| Compound | System | Method | Remark | Result |
|---|---|---|---|---|
| polar orthorhombic (Pca21) Hf0.5Zr0.5O2 with Al on 6.25% of the cation sites and compensating vacancies on 1.56% of the O sites | clamped to the polar phase's (111) plane at -2% biaxial strain, in its own lowest orientation, one quasi-random Hf15Zr15Al2O63 cell | HSE06 on r2SCAN+rVV10 geometries | not checked against measurements; the best-oriented polar phase is strongly distorted | calculated band gap (counting any defect levels) 5.3 eV |
| RbTaO3 (4H) | unstressed C2221 phase | HSE06 on r2SCAN+rVV10 geometries | not checked against measurements; the 4H hexagonal cell's phonons weren't tested | calculated band gap 4.1 eV |
| polar orthorhombic (Pca21) Hf0.5Zr0.5O2 with uncompensated vacancies on 1.56% of the O sites | stress-free, one quasi-random Hf16Zr16O63 cell, uniform polarization reversal through the tetragonal structure | HSE06 on r2SCAN+rVV10 geometries | - | calculated band gap (at the transition state) 2.3 eV |
| Ca-doped tetragonal (P42/nmc) ZrO2 with Ca on 3.12% of cation sites and compensating vacancies on 1.56% of O sites | in-plane cell vectors of the polar phase's (111) plane scaled by -2% biaxial strain, own orientation of lowest energy, one special quasi-random Zr31CaO63 cell | HSE06 on r2SCAN+rVV10 geometries | not checked against measurements | calculated band gap (counting any defect levels) 5.6 eV |
| Hf0.5Zr0.5O2:Sc (Pca2₁, 6.25% cation-site substitution, 1.56% of O sites vacant for charge balance) | (111) film, equibiaxial strain 0%, one SQS realization, cell contents Hf15Zr15Sc2O63 | HSE06 on r2SCAN+rVV10 geometries | not checked against measurements | calculated band gap (counting any defect levels) 5.0 eV |
| monoclinic P21/c ZrO2 doped with 12.5% Ti on the cation sites | in-plane cell vectors of the polar phase's (111) plane scaled by +2% biaxial strain, own orientation of lowest energy, one special quasi-random Zr28Ti4O64 cell | r2SCAN+rVV10 | not checked against measurements | calculated band gap (counting any defect levels) 3.5 eV |
| wz-Al0.75Sc0.25N with a cation-site Y concentration of 16.7% | (0001) film, equibiaxial strain +1%, one SQS realization, cell contents Al28Sc12Y8N48 | LDA | the same calculation in HSE06 missed its lab check | calculated band gap (counting any defect levels) 2.7 eV |
| yttrium and gadolinium co-doped monoclinic Hf0.5Zr0.5O2 (P21/c) on 6.25% and 6.25% of cation sites respectively, with 3.12% of O sites vacant for charge compensation | no applied stress, one SQS realization with cell contents Hf14Zr14Y2Gd2O62 | r²SCAN | not checked against measurements; 4f levels left out | calculated band gap (counting any defect levels) 4.1 eV |
| Ca3Zr2O7 in the Ruddlesden-Popper structure | (001) film at 0% biaxial strain, space group Cmc21 | HSE06 on r2SCAN+rVV10 geometries | not checked against measurements | calculated band gap 5.7 eV |
| Hf0.5Zr0.5O2:Ca (Pca2₁, 3.12% cation-site substitution, 1.56% of O sites vacant for charge balance) | (001) layer under equibiaxial strain of -3%, one Zr16Hf15CaO63 special quasi-random cell, domain-wall-free switching with interchange of spacer and polar sublayers | HSE06 on r2SCAN+rVV10 geometries | - | calculated band gap (at the transition state) 5.4 eV |
| wurtzite ZnO doped with Sn (4.17% of cation sites), charge-compensated by cation vacancies (4.17% of cation sites) | no applied stress, one SQS realization with cell contents Zn44Sn2O48 | PBEsol | the same calculation in HSE06 missed its lab check | calculated band gap (counting any defect levels) 0.5 eV |
| HfO2:Y (Pca2₁, 6.25% cation-site substitution, 1.56% of O sites vacant for charge balance) | (001) film, equibiaxial strain +1%, one SQS realization, cell contents Hf30Y2O63 | HSE06 on r2SCAN+rVV10 geometries | not checked against measurements | calculated band gap (counting any defect levels) 4.9 eV |
| monoclinic ZrO2, space group P21/c, with Gd on 6.25% and Ta on 6.25% of cation sites | no applied stress, one SQS realization with cell contents Zr28Gd2Ta2O64 | HSE06 on r2SCAN+rVV10 geometries | not checked against measurements; 4f levels left out | calculated band gap (counting any defect levels) 5.1 eV |
| periodically repeated stack of (001)-oriented TiO2 and ZrO2 layers on a common anatase lattice | 1 cation planes alternating with 1, C2 cell under zero external stress | DD-PBE0 on r2SCAN+rVV10 geometries | not checked against measurements | calculated band gap 4.3 eV |
| wz-GaN with a cation-site B concentration of 4.17% | (0001) film, equibiaxial strain +2%, one SQS realization, cell contents Ga46B2N48 | HSE06 on r2SCAN+rVV10 geometries | this method missed its lab check | calculated band gap (counting any defect levels) 3.1 eV |
| bulk tetragonal PbTiO3 (space group P4mm) | zero external stress | HSE06 on r2SCAN+rVV10 geometries | not checked against measurements | calculated band gap 2.9 eV |